- KNaIn2As2 (Cm), 1 + 1 superlattice: HSE calculated electronic band gap 0.7 eV
- Cu3Ni3C2 (R32, rhombohedral), periodic 1/1 multilayer: r²SCAN volume per atom 10 Å³/atom
- PrFeGe3 (I4mm, tetragonal): GGA-PBEsol a 4.237 angstrom, c-axis lattice parameter 9.805 angstrom, mass per unit volume 7.825 g/cm3, average nearest-neighbour interatomic distance 2.425 angstrom, mean interatomic distance between praseodymium and its 17 nearest neighbouring atoms 3.239 angstrom
- Cd2OTe (I-42d, tetragonal): GGA-PBEsol formation energy -0.6 eV/atom
- NbN (P-62m, hexagonal): GGA-PBEsol average DOS within approximately ±0.4 eV of the Fermi level 0.173 states/eV per atom
- Sc4BC (Imma, orthorhombic), periodic 1/1 multilayer: MGGAC calculated electronic band gap 0.0 eV
- SiGe (P21), 2 + 2 superlattice: HSE mass per unit volume 4.335 g/cm3, average nearest-neighbour interatomic distance 2.401 angstrom, a 5.782 angstrom, b 5.781 angstrom, c-axis lattice parameter 6.926 angstrom, lattice parameter β (conventional cell) 90.48 °
- Ni4Au (Immm): HSE magnetization M 0.7 μ_B/atom
- CrMoO4 (R3m, rhombohedral), periodic 1/1 multilayer: r²SCAN+rVV10 formation energy -1.9 eV/atom
- CoPdMnNi (P3m1, trigonal), periodic 3/3 multilayer: GGA-PBEsol (remark: doubtful) magnetization M 0.6 μ_B/atom
- MgPd3Cu2 (P-3m1, trigonal): MS-B86bl average DOS within approximately ±0.4 eV of the Fermi level 0.267 states/eV per atom
- In4HgSeTe2 (P2/m, monoclinic): GGA-PBEsol average DOS within approximately ±0.4 eV of the Fermi level 0.379 states/eV per atom